Computed values

* ordered In$_{0.125}$Ga$_{0.875}$Se (P-42m): DFT-PBEsol (remark: doubtful: the cell and its end members may not have kept one structure) mixing energy relative to InSe and GaSe in the I4/mcm structure 21.77 meV/atom
* ordered In$_{0.75}$Ga$_{0.25}$Se (I422): DFT-PBEsol mixing energy relative to InSe and GaSe in the I4/mcm structure 37.45 meV/atom